DFT results

monoclinic TlMnS2 [C2/m] / DFT (r2SCAN) / formation enthalpy: -0.68 eV/atom
tetragonal Ca2FeCrO4 [I4/mmm] / DFT (r2SCAN) / formation enthalpy: -2.43 eV/atom
monoclinic MnSbO4 [P2_1/c] / r2SCAN+U / formation enthalpy: -1.81 eV/atom
tetragonal Tl4SnS3 [I4/mcm] / r2SCAN+rVV10 / formation enthalpy: -0.36 eV/atom
orthorhombic LaYO2(C2O4) [Fmm2] / hybrid DFT (HSE06) / formation enthalpy: -2.43 eV/atom
tetragonal Rb2VRu3As4 [P4_2/mcm] / r2SCAN+rVV10 / formation enthalpy: -0.46 eV/atom
rhombohedral In4Se3 [R-3m] / DFT (r2SCAN) / formation enthalpy: -0.30 eV/atom
monoclinic Na2SbO3 [C2/m] / DFT (r2SCAN) / formation enthalpy: -1.62 eV/atom
NdPaRu3Si3 [P4/nmm], no spin / DFT (r2SCAN) / formation enthalpy: -0.87 eV/atom
triclinic NaCu2VSe4 [P1] / r2SCAN+rVV10 / formation enthalpy: -0.70 eV/atom
tetragonal Ce3Mo2N6 [I4/mmm] / DFT (r2SCAN) / formation enthalpy: -1.27 eV/atom
1T-IrTe2 / r2SCAN+rVV10 / formation enthalpy: -0.30 eV/atom
Na2V2B2O9 [P-3] / DFT (r2SCAN) / formation enthalpy: -2.40 eV/atom
triclinic K2AgBSe4 [P-1] / r2SCAN+rVV10 / formation enthalpy: -0.69 eV/atom
monoclinic LuPaIr2 [P2_1/c] / DFT (r2SCAN) / formation enthalpy: -1.01 eV/atom
orthorhombic Sr3Al2Si2 [Immm] / DFT-PBE / formation enthalpy: -0.41 eV/atom
orthorhombic CaBeF4 [Cmcm] / DFT-PBE / formation enthalpy: -3.60 eV/atom
tetragonal KHg2 [I4/mmm], NSP calculation / DFT (r2SCAN) / formation enthalpy: -0.25 eV/atom [measured: KHg2 (Imma): formation enthalpy = -20 kcal/mol (298 K)]
Ta2RhB2 [P4/mbm] / DFT-PBE / formation enthalpy: -0.67 eV/atom
tetragonal CaGdMg2Au4 [P4/mmm] / DFT (r2SCAN) / formation enthalpy: -0.72 eV/atom
monoclinic Na3LuI6 [C2] / r2SCAN+rVV10 / formation enthalpy: -1.49 eV/atom
K2VBr4 [Pbam] / DFT-PBE / formation enthalpy: -1.33 eV/atom
LaBe2H7 [Pa-3] / DFT (r2SCAN) / formation enthalpy: -0.29 eV/atom
cubic Mg2IrAu [Fm-3m] / DFT (r2SCAN) / formation enthalpy: -0.45 eV/atom
trigonal CaHg2I2 [P-3m1] / r2SCAN+rVV10 / formation enthalpy: -0.99 eV/atom
rhombohedral CaTiS2 [R-3m] / DFT (r2SCAN) / formation enthalpy: -1.90 eV/atom
monoclinic LiCr3O8 [C2/m] / DFT (r2SCAN) / formation enthalpy: -2.03 eV/atom
monoclinic Li3FeNbO5 [Cm] / hybrid DFT (HSE06) / formation enthalpy: -2.29 eV/atom
Y2FeSbO7 [Imma] / r2SCAN+U / formation enthalpy: -2.80 eV/atom
TiPd2 [I4/mmm] / DFT (r2SCAN) / formation enthalpy: -0.65 eV/atom
monoclinic CdSeO4·H2O [P2_1/c] / DFT (r2SCAN) / formation enthalpy: -1.03 eV/atom [measured: CdSeO4(H2O) (phase not stated): formation enthalpy = -943.05 kJ/mol (298.15 K, solution calorimetry)]
orthorhombic GdSnGe [Cmcm] / DFT (r2SCAN) / formation enthalpy: -0.65 eV/atom